DFT results

With DFT-r2SCAN, we obtain for Ba1 Ga1 H1 Sn1(11-20) surface (P3m1) (9.0 Å thin film) a separation of the film's two opposite outermost atomic planes of 9.024 Å and a shortest interatomic distance of 1.623 Å. With DFT-r2SCAN, we obtain for the (11-20) surface of AgCuAl4 (P3m1) (4.2 Å film) a separation of the film's two opposite outermost atomic planes of 2.866 Å and a shortest interatomic distance of 2.368 Å. With DFT-r2SCAN, we obtain for Co1 H3 Lu1(100) surface (Cmcm) (7.1 Å thin film) a separation of the film's two opposite outermost atomic planes of 5.771 Å and a shortest interatomic distance of 1.548 Å. Calculations on H6 Li2 Pt1(111) surface (Fm-3m) (7.6 Å thin film) with DFT-HSE06 yield a separation of the film's two opposite outermost atomic planes of 5.822 Å and a shortest interatomic distance of 1.623 Å. Calculations on Cs2 H6 Si1(110) surface (Fm-3m) (11.8 Å thin film) with DFT-HSE06 yield a separation of the film's two opposite outermost atomic planes of 11.10 Å and a shortest interatomic distance of 1.583 Å. With DFT-HSE06, we obtain for Cl1 Fr2 H1(11-20) surface (R-3m) (14.2 Å thin film) a separation of the film's two opposite outermost atomic planes of 12.21 Å and a shortest interatomic distance of 3.062 Å. Calculations on At1 H4 N1(110) surface (P-43m) (12.3 Å thin film) with DFT-HSE06 yield a separation of the film's two opposite outermost atomic planes of 10.77 Å and a shortest interatomic distance of 1.017 Å. With DFT-PBEsol, we obtain for Co1 H3 Sc1(100) surface (Cmcm) (6.9 Å thin film) a separation of the film's two opposite outermost atomic planes of 5.674 Å and a shortest interatomic distance of 1.548 Å. Calculations on H4 K2 Mg1(001) surface (I4/mmm) (20.1 Å thin film) with DFT-HSE06 yield a separation of the film's two opposite outermost atomic planes of 17.56 Å and a shortest interatomic distance of 1.992 Å. With DFT-r2SCAN, we obtain for Co1 Ni1 Pt1 Si3(11-20) surface (R3m) (7.4 Å thin film) (remark: doubtful: the cells may differ in a second way, such as a distortion that only some of them made, so their differences needn't come from the stated change) a separation of the film's two opposite outermost atomic planes of 6.306 Å. With DFT-HSE06, we obtain for As1 H1 Sr1(110) surface (P2_1/m) (12.6 Å thin film) a separation of the film's two opposite outermost atomic planes of 11.94 Å and a shortest interatomic distance of 1.538 Å. With DFT-r2SCAN, we obtain for Ag5 Al2(10-11) surface (R-3m) (7.5 Å thin film) (remark: doubtful: the cells may differ in a second way, such as a distortion that only some of them made, so their differences needn't come from the stated change) a separation of the film's two opposite outermost atomic planes of 7.805 Å.